Computed values

Calculations on WRe3N (space group P63mc) with r2SCAN yield a magnetic moment of 0.0 μ_B/atom. With r2SCAN+rVV10, we obtain for GaO (space group Pnnm) a magnetic moment of 0.0 μ_B/atom.